InB2N3 in P63/m, No. 176, at 1 GPa by r²SCAN+rVV10 -> mean atomic volume 10.7 Å³ per atom
ordered Cd0.4Hg0.2Zn0.4Se in R3m, No. 160, on the lattice of Mg2HgZn2Se5 by DFT (r2SCAN) -> mean NN distance 2.515 angstrom, Cd-site bond length averaged over the 4 nearest neighbours 2.594 angstrom
Ta5C3P2 in R-3m, -1.5% uniaxial strain along [0001] by DFT (r2SCAN) -> mean lateral strain ε_lat 0.523 %
VZn5Ag2 in I4/mmm, No. 139 by PET-OMat-S (machine-learned potential) -> lowest optical phonon frequency at Γ (imaginary shown as negative) 77.79 cm^-1